Compound, Space group, System, Method, Result
FeCoIr2, Pmma, transition: Néel, r2SCAN linear response, Néel temperature in the mean-field approximation (linear response) 1604 K
MoF3, Pnma, transition: Néel, r2SCAN linear response, Néel temperature in the mean-field approximation (linear response) 1310 K; Curie-Weiss temperature from linear response -1240 K; magnon velocity vm calculated by the linear-response method 51.9 km s⁻¹
VPSe3, R-3, -, "r2SCAN linear response, mean field", Néel temperature in the mean-field approximation (linear response) 635 K
RbFeF4, P4/mmm, transition: Néel, "r2SCAN linear response, mean field", Néel temperature in the mean-field approximation (linear response) 538 K
La3NdFe4O12, Pm, -, "r2SCAN linear response, mean field", Néel temperature in the mean-field approximation (linear response) 893 K
MnFe2TcO6, Pc, transition: Néel, r2SCAN+U linear response, Néel temperature in the mean-field approximation (linear response) 784 K; Curie-Weiss temperature from linear response -755 K; width of the magnon spectrum calculated by linear response 161 meV; magnon velocity vm calculated by the linear-response method 26.1 km s⁻¹
RbKV2H6, P-6m2, transition: Néel, "r2SCAN linear response, mean field", Néel temperature in the mean-field approximation (linear response) 1512 K
BaRu2O6, P-31m, transition: Néel, r2SCAN linear response, Néel temperature in the mean-field approximation (linear response) 922 K; Curie-Weiss temperature from linear response -927 K; width of the magnon spectrum calculated by linear response 202 meV; magnon velocity vm calculated by the linear-response method 71.4 km s⁻¹
Ge2VO6, P4_2/mnm, transition: Néel, r2SCAN+U linear response, Néel temperature in the mean-field approximation (linear response) 29 K; Curie-Weiss temperature from linear response -27 K; width of the magnon spectrum calculated by linear response 17 meV; magnon velocity vm calculated by the linear-response method 9.5 km s⁻¹
Na2CoS2, Ibam, -, "r2SCAN linear response, mean field", Néel temperature in the mean-field approximation (linear response) 474 K
Pb2CrOsO6, P4/mmm, -, "r2SCAN linear response, mean field", Néel temperature in the mean-field approximation (linear response) 865 K
MgNiTc2O6, R3, transition: Néel, r2SCAN linear response, Néel temperature in the mean-field approximation (linear response) 706 K; Curie-Weiss temperature from linear response -859 K; width of the magnon spectrum calculated by linear response 185 meV; magnon velocity vm calculated by the linear-response method 48.0 km s⁻¹
K2Fe4O7, P-31m, -, "r2SCAN linear response, mean field", Néel temperature in the mean-field approximation (linear response) 1304 K
hexagonal NiSe, -, -, "r2SCAN linear response, mean field", Néel temperature in the mean-field approximation (linear response) 726 K
KMnFeF6, Pmmm, -, "r2SCAN linear response, mean field", Néel temperature in the mean-field approximation (linear response) 606 K
Li2ReO3, P4/mmm, -, "r2SCAN linear response, mean field", Néel temperature in the mean-field approximation (linear response) 1550 K